{"formula": "Ga interstitial in a-Cu50Zr50", "case": "initial guess: largest voids, structure relaxed, mean across sites", "xc": "PBEsol on r2SCAN geometries", "remark": "the same calculation in r2SCAN missed its lab check; a learned potential made the glass; other atoms move most in some hops; single hops understate the barrier to diffusion", "energy barrier of the most facile single hop [eV]": 0.76}
{"formula": "Mg interstitial in a-Ru46W28N26", "case": "initial guess: largest voids, structure relaxed, mean across sites", "xc": "DFT (r2SCAN)", "remark": "this method missed its lab check; a learned potential made the glass; the glass settled further at some sites; single hops understate the barrier to diffusion", "energy barrier of the most facile single hop [eV]": 1.30, "insertion energy at the transition state of the easiest hop, with respect to bulk Mg [eV]": 0.68}
{"formula": "In interstitial in a-TaC", "case": "initial guess: largest voids, structure relaxed, mean across sites", "xc": "RPBE on r2SCAN geometries", "remark": "the same calculation in r2SCAN missed its lab check; a learned potential made the glass; the glass settled further at some sites; other atoms move most in some hops; some hops don't start from their lowest state; single hops understate the barrier to diffusion", "energy barrier of the most facile single hop [eV]": 1.61, "insertion energy at the transition state of the easiest hop, with respect to bulk In [eV]": 2.95}
{"formula": "Zr interstitial in a-Ru50Ti50", "case": "initial guess: largest voids, structure relaxed, mean across sites", "xc": "DFT (r2SCAN)", "remark": "this method missed its lab check; a learned potential made the glass; single hops understate the barrier to diffusion", "energy barrier of the most facile single hop [eV]": 1.31}
{"formula": "an extra Li atom in amorphous Ni50Zr50", "case": "relaxed from the largest voids, mean over sites", "xc": "PBEsol on r2SCAN geometries", "remark": "the same calculation in r2SCAN missed its lab check; a learned potential made the glass; some hops end in hardly any well; single hops understate the barrier to diffusion", "energy barrier of the most facile single hop [eV]": 0.76}
{"formula": "Sb interstitial in a-Ta50N32O18", "case": "initial guess: largest voids, structure relaxed, mean across sites", "xc": "DFT (r2SCAN)", "remark": "this method missed its lab check; a learned potential made the glass; the glass settled further at some sites; single hops understate the barrier to diffusion", "energy barrier of the most facile single hop [eV]": 2.24, "insertion energy at the transition state of the easiest hop, with respect to bulk Sb [eV]": 3.37}
{"formula": "Ge interstitial in a-TaC", "case": "initial guess: largest voids, structure relaxed, mean across sites", "xc": "PBEsol on r2SCAN geometries", "remark": "the same calculation in r2SCAN missed its lab check; a learned potential made the glass; the glass settled further at some sites; some hops don't start from their lowest state; single hops understate the barrier to diffusion", "energy barrier of the most facile single hop [eV]": 1.56}
{"formula": "Zr interstitial in a-Ta75Si25", "case": "initial guess: largest voids, structure relaxed, mean across sites", "xc": "RPBE on r2SCAN geometries", "remark": "the same calculation in r2SCAN missed its lab check; a learned potential made the glass; other atoms move most in some hops; single hops understate the barrier to diffusion", "energy barrier of the most facile single hop [eV]": 2.37, "insertion energy at the transition state of the easiest hop, with respect to bulk Zr [eV]": 3.86}